AM05 predicts that PbZn2CdSSe3 in Pmm2 (remark: doubtful: it includes the strain energy of another functional's geometry) has an energy relative to the composition-weighted average of PbCd3SSe3 and PbZn3SSe3 in their Pmm2 forms of 10.76 meV/atom.